Q: What does r2SCAN+rVV10 give for anatase TiO2 ((112) film at 0% biaxial strain, space group I41/amd) (remark: not checked against measurements)?
A: The O character of the VBM is 0.97 and the normalized projection of the CBM onto Ti atoms is 0.98.

Task: estimate the r2SCAN+rVV10 result for a perovskite cell of 8 SrTiO3 units with 4 of its strontium atoms replaced by barium (one quasi-random cell, (001) film at 0% biaxial strain, space group Cc) (remark: not checked against measurements; for one orientation of the dopants).
Answer: O character of the VBM 0.99, normalized projection of the CBM onto Ti atoms 0.91 and normalized projection of the CBM onto O atoms 0.06

Task: estimate the r2SCAN+rVV10 result for a rutile TiO2 supercell (8 formula units) containing 1 interstitial H plus 1 Gd substituting for Ti (most stable configuration found, fully relaxed cell, P1 symmetry) (remark: not checked against measurements; 4f levels left out).
Answer: O character of the VBM 0.98, normalized projection of the CBM onto Ti atoms 0.95 and normalized projection of the CBM onto O atoms 0.05

Q: What does r2SCAN+rVV10 give for Ruddlesden-Popper Ba3Zr2O7 ((001) film at +2% biaxial strain, space group Cmcm) (remark: not checked against measurements)?
A: The O character of the VBM is 0.98, the normalized projection of the CBM onto Zr atoms is 0.89 and the normalized projection of the CBM onto Ba atoms is 0.07.

Task: estimate the r2SCAN+rVV10 result for Zn/Sb co-substituted rutile TiO2 (1 Zn and 2 Sb per 8 f.u., each replacing one Ti) (stress-free Imm2 phase, lowest-energy configuration sampled) (remark: not checked against measurements).
Answer: O character of the VBM 0.99, normalized projection of the CBM onto Ti atoms 0.82, normalized projection of the CBM onto O atoms 0.11 and normalized projection of the CBM onto Sb atoms 0.05

Q: What does r2SCAN+rVV10 give for Ba3Hf2O7 in the Ruddlesden-Popper structure (I4/mmm phase, (001) film, biaxial strain of 0%) (remark: not checked against measurements)?
A: The O character of the VBM is 0.99, the normalized projection of the CBM onto Hf atoms is 0.64, the normalized projection of the CBM onto Ba atoms is 0.29 and the normalized projection of the CBM onto O atoms is 0.06.

Q: What does r2SCAN+rVV10 give for perovskite BaTiO3 with 2 Ga for Ti and 1 O vacancy in 8 formula units (lowest arrangement found, stress-free, space group P4mm) (remark: not checked against measurements)?
A: The O character of the VBM is 0.99, the normalized projection of the CBM onto Ti atoms is 0.87 and the normalized projection of the CBM onto O atoms is 0.12.

Q: What does r2SCAN+rVV10 give for (Y, Al) co-substituted perovskite SrTiO3 (6 Y on Sr sites and 6 Al on Ti sites per 8 formula units) (one quasi-random cell, stress-free, space group Pm) (remark: not checked against measurements)?
A: The O character of the VBM is 0.92, the normalized projection of the CBM onto Ti atoms is 0.83 and the normalized projection of the CBM onto O atoms is 0.15.

Task: estimate the r2SCAN+rVV10 result for a perovskite cell of 4 SrTiO3 units with 1 of its strontium atoms replaced by barium ((110) film at -2% biaxial strain, space group Pmm2) (remark: not checked against measurements; for one orientation of the dopants; its symmetry isn't settled).
Answer: O character of the VBM 0.99 and normalized projection of the CBM onto Ti atoms 0.93

Q: What does r2SCAN+rVV10 give for (La, Al) co-substituted perovskite SrTiO3 (1 La on Sr sites and 1 Al on Ti sites per 4 formula units) ((001) film, biaxial strain ε = -1%, minimum-energy configuration among those sampled, P2) (remark: not checked against measurements; for one orientation of the dopants)?
A: The O character of the VBM is 0.97 and the normalized projection of the CBM onto Ti atoms is 0.96.

Q: What does r2SCAN+rVV10 give for YScO3 perovskite (orthorhombic Pnma crystal, free of mechanical stress) (remark: not checked against measurements)?
A: The O character of the VBM is 0.95, the normalized projection of the CBM onto Sc atoms is 0.80, the normalized projection of the CBM onto Y atoms is 0.12 and the normalized projection of the CBM onto O atoms is 0.08.

Q: What does r2SCAN+rVV10 give for a perovskite SrTiO3/LaScO3 (111) superlattice (stacking: 3/1 cation planes, applied stress: none, space group: P1) (remark: not checked against measurements; its symmetry isn't settled)?
A: The O character of the VBM is 0.96, the normalized projection of the CBM onto Ti atoms is 0.85, the normalized projection of the CBM onto O atoms is 0.06 and the normalized projection of the CBM onto Sc atoms is 0.05.

Q: What does r2SCAN+rVV10 give for perovskite SrTiO3 with 1 In for Ti and 1 Ta for Ti in 8 formula units (lowest arrangement found, stress-free, space group P1) (remark: not checked against measurements; functionals give different space groups)?
A: The O character of the VBM is 0.97, the normalized projection of the CBM onto Ti atoms is 0.82 and the normalized projection of the CBM onto Ta atoms is 0.13.

Task: estimate the r2SCAN+rVV10 result for Ruddlesden-Popper Sr2TiO4 with 2 Sr replaced by K and 2 Ti replaced by Ta per 4 formula units (stress-free P4mm cell, most stable atomic arrangement found) (remark: not checked against measurements).
Answer: O character of the VBM 0.94 and normalized projection of the CBM onto Ta atoms 0.94

Task: estimate the r2SCAN+rVV10 result for anatase TiO2 with 2 Lu for Ti and 1 O vacancy in 12 formula units (lowest arrangement found, stress-free, space group P1) (remark: not checked against measurements; 4f levels left out).
Answer: O character of the VBM 0.95, normalized projection of the CBM onto Ti atoms 0.92 and normalized projection of the CBM onto O atoms 0.07

Task: estimate the r2SCAN+rVV10 result for a rutile TiO2 supercell (8 formula units) containing 2 interstitial H plus 2 La substituting for Ti (stress-free P-1 cell, most stable atomic arrangement found) (remark: not checked against measurements; the rutile cell is probably only metastable; the rutile cell is partly reconstructed).
Answer: O character of the VBM 0.96, normalized projection of the CBM onto Ti atoms 0.92 and normalized projection of the CBM onto O atoms 0.07

Task: estimate the r2SCAN+rVV10 result for rutile-structured TiO2 with Ta-for-Ti and N-for-O substitutions (1 and 1, respectively, per 8-f.u. supercell) (most stable configuration found, cell and ions fully relaxed, Cm symmetry) (remark: not checked against measurements).
Answer: O character of the VBM 0.71, N character of the VBM 0.19, Ti character of the VBM 0.09, normalized projection of the CBM onto Ti atoms 0.92 and normalized projection of the CBM onto O atoms 0.06

Q: What does r2SCAN+rVV10 give for Mg/W co-substituted anatase TiO2 with 1 Mg and 1 W on the Ti sublattice per 8 f.u. (stress-free P-42m cell, most stable atomic arrangement found) (remark: not checked against measurements)?
A: The O character of the VBM is 0.97 and the normalized projection of the CBM onto Ti atoms is 0.98.

Q: What does r2SCAN+rVV10 give for perovskite SrTiO3 with 2 Y for Sr and 2 Al for Ti in 8 formula units (one quasi-random cell, stress-free, space group P1) (remark: not checked against measurements)?
A: The O character of the VBM is 0.96, the normalized projection of the CBM onto Ti atoms is 0.92 and the normalized projection of the CBM onto O atoms is 0.06.

Q: What does r2SCAN+rVV10 give for rutile-type TiO2 with 1 substitutional Mg on the Ti sublattice and 1 vacancy on the O sublattice per 8-formula-unit cell (most energetically favorable configuration examined, (001) film with +2% biaxial misfit strain, symmetry Cm) (remark: not checked against measurements)?
A: The O character of the VBM is 0.96, the normalized projection of the CBM onto Ti atoms is 0.94 and the normalized projection of the CBM onto O atoms is 0.06.

Q: What does r2SCAN+rVV10 give for TiO2 (rutile phase, 8-f.u. supercell, 1 Ti replaced with Hf) (biaxially strained (001) film, ε = +2%, space group C2) (remark: not checked against measurements)?
A: The O character of the VBM is 0.96 and the normalized projection of the CBM onto Ti atoms is 0.95.

Task: estimate the r2SCAN+rVV10 result for rutile TiO2 with 2 In for Ti and 2 Sb for Ti in 8 formula units (lowest arrangement found, stress-free, space group C2/m) (remark: not checked against measurements).
Answer: O character of the VBM 1, normalized projection of the CBM onto Ti atoms 0.70, normalized projection of the CBM onto O atoms 0.12, normalized projection of the CBM onto In atoms 0.09 and normalized projection of the CBM onto Sb atoms 0.09

Task: estimate the r2SCAN+rVV10 result for a rutile TiO2 supercell (16 formula units) containing 2 interstitial H plus 1 Ca substituting for Ti (most stable configuration found, fully relaxed cell, P1 symmetry) (remark: not checked against measurements; the rutile cell can't hold a distortion that may lower it).
Answer: O character of the VBM 0.98, normalized projection of the CBM onto Ti atoms 0.95 and normalized projection of the CBM onto O atoms 0.05

Task: estimate the r2SCAN+rVV10 result for rutile-structured TiO2 with Zn-for-Ti and F-for-O substitutions (1 and 2, respectively, per 8-f.u. supercell) (stress-free C2/m cell, most stable atomic arrangement found) (remark: not checked against measurements).
Answer: O character of the VBM 0.94, normalized projection of the CBM onto Ti atoms 0.93 and normalized projection of the CBM onto O atoms 0.06

Q: What does r2SCAN+rVV10 give for an anatase cell of 16 TiO2 units in which lutetium replaces 2 of the titanium atoms and 1 oxygen atom is missing (most stable configuration found, fully relaxed cell, P1 symmetry) (remark: not checked against measurements; 4f levels left out)?
A: The O character of the VBM is 0.95 and the normalized projection of the CBM onto Ti atoms is 0.97.

Q: What does r2SCAN+rVV10 give for rutile TiO2 with 1 Ta for Ti and 1 N for O in 16 formula units (lowest arrangement found, stress-free, space group Cm) (remark: not checked against measurements)?
A: The O character of the VBM is 0.72, the N character of the VBM is 0.18, the Ti character of the VBM is 0.09, the normalized projection of the CBM onto Ti atoms is 0.95 and the normalized projection of the CBM onto O atoms is 0.05.

Q: What does r2SCAN+rVV10 give for perovskite SrTiO3 with 6 Ba for Sr in 8 formula units (one quasi-random cell, stress-free, space group Cm) (remark: not checked against measurements)?
A: The O character of the VBM is 0.99, the normalized projection of the CBM onto Ti atoms is 0.90 and the normalized projection of the CBM onto O atoms is 0.08.

Task: estimate the r2SCAN+rVV10 result for a perovskite cell of 4 SrTiO3 units with 3 of its strontium atoms replaced by barium (lowest arrangement found, (001) film at -3% biaxial strain, space group P4mm) (remark: not checked against measurements; for one orientation of the dopants).
Answer: O character of the VBM 0.99 and normalized projection of the CBM onto Ti atoms 0.96

Task: estimate the r2SCAN+rVV10 result for Ga/Sb co-substituted rutile TiO2 (2 Ga and 2 Sb per 8 f.u., each replacing one Ti) (lowest arrangement found, stress-free, space group Cmmm) (remark: not checked against measurements).
Answer: O character of the VBM 0.99, normalized projection of the CBM onto Ti atoms 0.70, normalized projection of the CBM onto O atoms 0.12, normalized projection of the CBM onto Ga atoms 0.09 and normalized projection of the CBM onto Sb atoms 0.09

Task: estimate the r2SCAN+rVV10 result for a perovskite cell of 8 SrTiO3 units with 5 of its strontium atoms replaced by calcium (one quasi-random cell, stress-free, space group Pm) (remark: not checked against measurements).
Answer: O character of the VBM 0.96 and normalized projection of the CBM onto Ti atoms 0.94

Task: estimate the r2SCAN+rVV10 result for TiO2 (rutile phase, 8-f.u. supercell, 1 Ti replaced with Si) (C2/m phase, (001) film, biaxial strain of 0%) (remark: not checked against measurements).
Answer: O character of the VBM 0.98, normalized projection of the CBM onto Ti atoms 0.92 and normalized projection of the CBM onto O atoms 0.07

Q: What does r2SCAN+rVV10 give for BaTiO3 perovskite ((110)-oriented film under +2% biaxial strain, space group Cm) (remark: not checked against measurements)?
A: The O character of the VBM is 0.99, the normalized projection of the CBM onto Ti atoms is 0.88 and the normalized projection of the CBM onto O atoms is 0.10.